First-principles data

At the SCAN+rVV10 level, triclinic Cs<sub>2</sub>Rb<sub>2</sub>K<sub>4</sub>Pd<sub>3</sub>PtTe<sub>8</sub> in P1, #1 (remark: doubtful: it includes the strain energy of another functional's geometry) shows a formation energy per atom of -0.9 eV/atom.